Ba<sub>2</sub>YTaS<sub>6</sub> (barium yttrium tantalum sulfide) [R-3m] by r2SCAN+rVV10 => V/N 26.1 A^3/atom
GaSI [Pca2<sub>1</sub>] by r2SCAN+rVV10 => V/N 30.3 A^3/atom